First-principles data

Within DFT-PBEsol, the (010) surface of Ag3Zn3Al2 [C2/m] (6.9 Å film) is found to have a WF of 4.56 eV.
A neutral vacant Zr site in GaTi3Zr3Sb2 [P-62m, hexagonal] (pure-element reservoirs, 27-atom supercell) was studied in DFT-r2SCAN, where its E_f equals 3.23 eV.
Within DFT-r2SCAN, neutral O in an interstitial position in MnLiKCl6 [P312, trigonal] (periodic cell with 27 atoms) is found to have a M_tot per cell of 11 μB and a max. atomic spin moment ms of 2.984 μB.
A (010) film of TiW2NbO8 (about 10 Å thick (on the ordered crystal's own axes), with Se for the outermost O) was studied in DFT-r2SCAN, where its electronic DOS in a window of about ±0.2 eV centered on the Fermi energy equals 0.487 states/eV per atom.
Within DFT-PBEsol, an O atom occupying a N lattice site (site 1 of 6) in In2Sc3YN6 [P3m1, trigonal] (substituted fraction x = 1/24) (remark: doubtful) is found to have a substitution energy of -3.07 eV.
the Hg2La(11-20) surface [P6/mmm, hexagonal] (5.0 Å slab) was studied in PET-OMAD-S (machine-learned potential), where its surface formation energy equals 0.77 J/m^2.
The (001) surface of Pd2B [Pnnm] (4.7 Å film) was studied in DFT (LDA) (remark: doubtful: it includes the strain energy of another functional's geometry), where its surface formation energy equals 2.46 J/m^2.
Within DFT-HSE06, YTiGe [I4/mmm] is found to have an electronic DOS in a window of about ±0.2 eV centered on the Fermi energy of 0.314 states/eV per atom, a near-EF spin polarization of 58.07 % and a max. atomic spin moment ms of 1.165 μB.
InZr3B [Pm-3m, cubic] was studied in HISS, where its electronic DOS in a window of about ±0.4 eV centered on the Fermi energy equals 0.399 states/eV per atom, its G_VRH equals 98.69 GPa, its Young's modulus E in the Hill approximation equals 235.8 GPa, its second-order elastic constant C11 equals 296.1 GPa, its second-order elastic constant C12 equals 44.87 GPa and its second-order elastic constant C44 equals 83.93 GPa.
A Cu atom occupying a Ni lattice site in ZnNiY2 [Fm-3m, cubic] (with 12.5% copper) was studied in DFT (LDA), where its electronic DOS in a window of about ±0.4 eV centered on the Fermi energy equals 0.762 states/eV per atom.
Within DFT-PBEsol, a vanadium atom occupying a Mo lattice site (site 1 of 2) in Mo2AlLiO8 [P-1, triclinic] (substituted fraction x = 1/8) is found to have a substitution energy of 1.03 eV.
Within HSE12s, the W2Zr2C3(11-20) surface [R-3m, rhombohedral] (7.8 Å slab) is found to have a calculated band gap of 0.00 eV.
Within DFT-HSE06, a neutral vacant P site in ordered ScP0.5As0.5 [R-3m, rhombohedral] (periodic cell with 28 atoms) is found to have an electronic DOS in a window of about ±0.4 eV centered on the Fermi energy of 0.152 states/eV per atom.
A Zn atom occupying an Al lattice site in Al2Mg2Se5 [P-3m1, trigonal] (substituted fraction x = 1/8) was studied in MACE-MPA-0+D3(BJ) (machine-learned potential), where its substitution energy equals 0.83 eV.
Within DFT-r2SCAN, a neutral Au antisite on the Ti site in AuNbTi [P4/nmm, tetragonal] (pure-element reservoirs, 24-atom supercell) is found to have an E_f of 0.93 eV.
the CrMo(1 1 0) surface [Pm-3m, cubic] (6.3 Å slab) was studied in DFT-r2SCAN, where its average nearest-neighbor distance equals 2.538 Å, its z_max − z_min of the slab's atomic positions equals 4.196 Å and its separation of the closest pair of atoms equals 2.496 Å.
Within DFT-PBEsol, the (100) surface of NbCoP [Pnma] (12.1 Å film) is found to have a WF of 4.79 eV.
A (110)-oriented film of Au4PdCa5 (~8 Å thick, outermost Au replaced by Cu) was studied in DFT-PBEsol, where its WF equals 2.91 eV.
Within PET-MAD-S 1.6 (machine-learned potential), Ti3V [Cmcm] is found to have an atomic volume of 16.3 Å³ per atom.
Within DFT-PBEsol, a Ti atom occupying a Sc lattice site (6-fold site) in IrSc2 [Fd-3m, cubic] (substituted fraction x = 1/16) is found to have a substitution energy of -0.23 eV.
A Cd atom occupying an In lattice site (site 5 of 6) in Al2In6P5Sb3 [Pm, monoclinic] (substituted fraction x = 1/12) was studied in DFT-HSE06, where its calculated widest band gap in the vicinity of the Fermi level equals 0.341 eV and its calculated gap between the highest occupied and lowest unoccupied levels equals 0.000 eV.
Within DFT-PBEsol, bcc Ta is found to have an electronic DOS in a window of about ±0.4 eV centered on the Fermi energy of 1.276 states/eV per atom.
A neutral vacant Ca site in GaCu4Ca2Si3 [P-4m2, tetragonal] (periodic cell with 30 atoms) was studied in DFT (LDA), where its electronic DOS in a window of about ±0.4 eV centered on the Fermi energy equals 0.420 states/eV per atom.
Within rVV10, BaSbO3 [C2/m, monoclinic] (remark: doubtful) is found to have a hole eff. mass (directional harmonic avg.) of 0.628 mₑ.